CsRbSr2Cl6 (Cmmm) by HSE06 -> bulk modulus 21 GPa
Zr3Ni4Si2Ge2 (Cm) by MACE-MPA-0 (machine-learned potential) -> bulk modulus 161 GPa
SiGeS4 (P21, #4) by PET-MAD-S 1.6+D3(BJ) (machine-learned potential) -> bulk modulus 17 GPa
Hf3MoS4Te2Se2 (Cm, #8) by PET-MAD-S 1.6 (machine-learned potential) -> bulk modulus 42 GPa
Pd2InPb3 (Fmm2, #42) by PBEsol -> bulk modulus 81 GPa
LaCrF6 (Fm-3m, #225) by PBEsol+U -> bulk modulus 85 GPa
ScAgGa (P63/mmc, #194) by PBEsol -> bulk modulus 94 GPa
Hg3In2GaTe3I3 (P31m, #157) by HSE06+D3(BJ) -> bulk modulus 25 GPa
Ga3NAsSb (Imm2, #44) by SevenNet-0 (machine-learned potential) -> bulk modulus 52 GPa
Nb6InS8 (P3) by HSE06 -> bulk modulus 103 GPa
ZrNb2WN4 (P3m1) by PET-OMAD-S (machine-learned potential) -> bulk modulus 290 GPa
Fe8Co (I4/mmm) by PBEsol -> bulk modulus 210 GPa
InAlGa4PAs5 (Cm, #8) by GFN1-xTB (tight binding) -> bulk modulus 62 GPa
Cd4ZnSTe4 (Imm2) by Stillinger-Weber (force field) -> bulk modulus 48 GPa
TiNb2Sn (F-43m, #216) by PBEsol -> bulk modulus 162 GPa
La2AsTe (Pmmn, #59) by PBEsol -> bulk modulus 66 GPa